First-principles data

According to transition-state theory on ωB97M-V//r²SCAN+rVV10, bis(ethylcyclopentadienyl)ruthenium adsorbed on a full inhibitor layer of butanoic acid (bound by nPrCOOH + OH* → C4H7O2* + H2O; 3.4 per nm²), less one molecule per cell, on amorphous SiO2 surface with an OH density of 4.1 nm⁻² (1.45 nm² supercell) (remark: not checked against measurements; one patch of a glass that a learned potential made; the slab has a lower form; with estimated vibrations) has an Arrhenius E_a for molecular desorption at 250 °C of 0.80 eV, a log10 of the rate constant for non-dissociative desorption in s⁻¹ at 150 °C of 8.7, a log10 of the rate constant for non-dissociative desorption in s⁻¹ at 250 °C of 10.5 and a log10 of the rate constant for non-dissociative desorption in s⁻¹ at 350 °C of 11.8.